Computed values

## amorphous oxide of In and Ga in the atomic ratio 2:1, O atom (of those within 4 Å) whose 1s level changes most at an O vacancy (charge 0)
LAK with a full core hole on r²SCAN geometries results
remark: such values missed their lab check; a learned potential made the glass; some sites may ionize in a larger cell; some sites aren't minima in HSE06; some sites include a lasting rearrangement of the glass
1σ spread of the O K-edge absorption centroid over 29 sites: 0.30 eV
E_centroid (O K-edge XAS, 528–548 eV, 1 eV broadening, calibrated to expt. ZnO peak, avg. of the 4 sites bonded to 2 In + 1 Ga): 538.47 eV
E_centroid (O K-edge XAS, 528–548 eV, 1 eV broadening, calibrated to expt. ZnO peak, avg. of the 6 sites bonded to 2 In + 2 Ga): 538.59 eV
E_centroid (O K-edge XAS, 528–548 eV, 1 eV broadening, calibrated to expt. ZnO peak, avg. of the 8 sites bonded to 3 In + 1 Ga): 538.33 eV
centroid of the O K-edge X-ray absorption spectrum between 528 and 548 eV, broadened by 1 eV, aligned to the experimental peak of ZnO and averaged over the 3 sites where O is coordinated by 4 In: 537.85 eV
E_centroid (O K-edge XAS, 528–548 eV, 1 eV broadening, calibrated to expt. ZnO peak, avg. of the 5 sites bonded to 1 In + 2 Ga): 538.69 eV